DFT results

MgNi4Sb2 (R-3m) / DFT-HSE06 (remark: doubtful: it relaxed to a cell whose proportions differ from the given one's by over 8%) / calculated energy band gap 0.0 eV
CsH (Pm-3m, #221), +3% biaxial strain in the (111) plane / DFT-PBEsol / static εr 17
TiV5 (Cmmm, #65) / DFT-PBEsol / Debye temperature (elastic) 329.9 K
C22H10Cl4N2 (P-1, #2), at 3 GPa / HSE06+D3 / maximum first-shell bond length around carbon 1.428 Å / ΔV/V -15.99 %
ZnIn2GeN4 (I-42m, #121) / DFT-HSE06 / calculated energy band gap 1.6 eV
pyrochlore Lu2Ru2O7 / DFT (LDA) / density of electronic states g(E) within roughly 0.4 eV on either side of the Fermi level 0.749 states/eV per atom / spin polarization P close to the Fermi level -10.87 % / highest spin moment of any atom 0.359 Bohr magnetons
SnGeSi (P-3m1) / DFT-r2SCAN / mean atomic volume 26 Å3/atom
CSi7 (R-3m, #166) / WC / formation enthalpy 0.4 eV/atom
Mg2Pb3GeSn2S8 (C2/m, #12) / DFT-PBEsol / formation enthalpy -0.7 eV/atom
Sn3Br4I2 (P-3m1, #164) / DFT-HSE06 / calculated minimum vertical band gap 2.624 eV
RbLiMoO4 (P31c, #159), +0.5% biaxial strain in the (0001) plane / DFT-PBEsol / mean atomic volume 18 Å3/atom
L10 FePt / DFT-r2SCAN / calculated energy band gap 0.0 eV